DFT results

1. CsAgSnCl6 (P312), neutral Cl vacancy, 27-atom cell, from the pure elements: PBEsol energy of formation 1.9 eV
2. orthorhombic Ba2CuSn3 (Fmmm), neutral missing Cu atom, vs. pure elements, 24 atoms/cell: SOGGA (remark: doubtful: it includes the strain energy of another functional's geometry) energy of formation 0.4 eV
3. trigonal Hf6PdAs2 (P31m), neutral missing As atom, vs. pure elements, 27 atoms/cell: OFR2 (remark: doubtful: it includes the strain energy of another functional's geometry) energy of formation 4.8 eV
4. hexagonal NbRuGe (P-6m2), neutral missing Ru atom, vs. pure elements, 36 atoms/cell: optB88-vdW (remark: doubtful: it includes the strain energy of another functional's geometry) energy of formation 1.8 eV
5. trigonal Na2ZrF6 (disodium hexafluorozirconate) (P-31m), neutral Zr-on-Na antisite defect, vs. pure elements, 27 atoms/cell: r2SCAN+D3(BJ)-ATM energy of formation 4.7 eV
6. orthorhombic LiAlSi2O6 (C222), neutral missing O atom (3-fold site), vs. pure elements, 40 atoms/cell: r2SCAN energy of formation 6.3 eV
7. rhombohedral CdSn3Se4 (R-3m), neutral Cu interstitial, vs. pure elements, 32 atoms/cell: PET-OMat-S (machine-learned potential) energy of formation 0.7 eV
8. cubic Y2IrNi (Fm-3m), neutral missing Ni atom, vs. pure elements, 32 atoms/cell: PBEsol energy of formation 0.2 eV